Simulation summary

Formula, Case, Method, Remark, Result
an isolated pair of neutral Ca and Ir atoms, "lowest electronic state found, classical scattering by the repulsive part of the potential, by centre-of-mass energy", scalar-relativistic PBE0, not checked against measurements, momentum-transfer cross section at 100 eV 4.09 Å²; momentum-transfer cross section at 300 eV 2.65 Å²; momentum-transfer cross section at 1000 eV 1.50 Å²; momentum-transfer cross section at 3000 eV 0.791 Å²
the gas-phase dissociation TaCl4(NSi2H6)⁻ → TaCl4 + NSi2H6⁻, -, ωB97M-V//ωB97X-D3(BJ), not checked against measurements, E_diss at 0 K 3.31 eV
CF3C(O)CC(O)CFO_ads on copper (111), -, optB88-vdW//rev-vdW-DF2, the same calculation in rev-vdW-DF2 missed its lab check, "formation energy ΔE_f with respect to gaseous H2O, CH4, HF and H2 9.60 eV"
single oxygen vacancy with an added NH unit near the amorphous HfO2/amorphous In2O3 heterointerface, 2.0 Å into the a-HfO2 from interface 1, r2SCAN, one site in one model; a metastable level in HSE06; the passivant doesn't stay bonded at the defect; the same calculation in HSE06 missed its lab check, (+1/0) charge transition level above the a-In2O3 VBM 0.60 eV
dissociation of adsorbed CNH to adsorbed CN and H on Sc/Si-terminated ScSi(010) (unit cell with c < a < b), -, harmonic transition-state theory on optB88-vdW//rev-vdW-DF2, the same calculation in rev-vdW-DF2 missed its lab check on barriers; the program warned about an electronic state, "log10 of the reverse rate constant in s⁻¹ at 300 °C, per site at unit coverages -2.5"
amorphous Si3N4 with 4.3 NH2 and 4.3 NH per nm², "reaction C3H7Cl2Si* + H2O → C3H8Cl2OSi + H* at a full inhibitor layer of trichloro(propyl)silane (bound by Si(nPr)Cl3 + H* → SiC3H7Cl2* + HCl; 2.6 per nm²), 1.16 nm² cell, gas at 10 Pa", transition-state theory on r2SCAN+rVV10, this method missed its lab check on layers' densities and losses; a higher saddle may lie on the way; its edge-sharing tetrahedra may be unusually reactive; one patch of a glass that a learned potential made; the loss may only thin the layer; the slab has a lower form, "base-10 logarithm of the per-site net rate in s⁻¹ at 150 °C, assuming no competing reactions -8.1; base-10 logarithm of the per-site net rate in s⁻¹ at 250 °C, assuming no competing reactions -6.5; base-10 logarithm of the per-site net rate in s⁻¹ at 350 °C, assuming no competing reactions -5.3; base-10 logarithm of the per-site net rate in s⁻¹ at 450 °C, assuming no competing reactions -4.4"
"Fe/1H-NbS2 monolayer with one upper-face S monovacancy (one Fe atom, no substrate)", transition state for permeation through the layer, rev-vdW-DF2, -, ΔE_def(sheet) 2.01 eV
Si(110) covered with hydrogen except at the reacting site, "band of the antisymmetric stretch of H bonded to two Si (one mode per cell) at the reacting site after the step Si2H5* → SiH* + SiH4(g) (at two bonded surface atoms (Si-Si2H5 and Si-H)), 1.3 nm² per periodic cell", PBEsol, the product may have lower forms, ω_harm 1334 1/cm
h-BN, "complex of a hydrogen interstitial and a missing boron atom, at the measured lattice, charge 0, Cs symmetry, atom: the defect's H, with 1 N as neighbours", r2SCAN, -, H···N distance to the nearest acceptor that the N–H bond points toward 1.94 Å; nitrogen–nitrogen distance from the donor to the closest acceptor that its N–H bond points towards 2.74 Å; ∠N–H···N (nearest acceptor faced by N–H) 133 °
MoO(NH2)Cl3* → MoOCl3* + NH2* on the Mo/N-terminated β-Mo2N(001) surface, -, rev-vdW-DF2, this method puts whole depositions too far uphill, reaction energy for separately adsorbed reactants and products -0.22 eV
transition state of the gas-phase abstraction Pt(CH3)2(cod) + H → Pt(cyclo[CH2CH2CHCHCH2CHCHCH])(CH3)2 + H2, "doublet path; cod: 1,5-cyclooctadiene", ωB97X-D3(BJ), -, C-H distance (breaking bond) 1.28 Å; Mayer bond order (MBO) of the C–H bond being broken 0.56; incipient H–H bond length 1.01 Å; Mayer bond order of the forming H-H bond 0.42
Co diffusion in bulk bcc Nb, -, r2SCAN, this method missed its lab check, total activation energy for diffusion 2.08 eV
C2H4 on fluorinated m-HfO2(001) (7.6 bridging F/nm²), "molecular adsorption, coverage 0.95 nm⁻²", ωB97M-V//r2SCAN+rVV10, "not checked against measurements; one of several forms of this termination; the surface is metastable, as it has a lower form", adsorption energy (negative if bound) -0.68 eV
reaction H2* + O* → OH* + H* on Ru/Si-terminated CsCl-type RuSi(110), -, r2SCAN+rVV10//rev-vdW-DF2, not checked against measurements, reaction energy for separately adsorbed reactants and products 0.10 eV
Al(EtCp) adsorbed on Al-terminated RuAl(100), -, rev-vdW-DF2, this method missed its lab check, "adsorption energy E_ads (negative = bound) -0.99 eV; energy of formation from Al(s), CH4(g) and H2(g) 6.86 eV"
the reaction CH2CO* → CH2* + CO* on Mo(111), -, harmonic transition-state theory on optB88-vdW//rev-vdW-DF2, the same calculation in rev-vdW-DF2 missed its lab check on barriers, "log10(k_f/s⁻¹) at 200 °C 6.6; log10(k_f/s⁻¹) at 300 °C 7.7; log10(k_f/s⁻¹) at 400 °C 8.5; log10 of the reverse rate constant in s⁻¹ at 300 °C, per site at unit coverages 7.3; log10 of the reaction probability per gas-surface collision at 300 °C 0.0"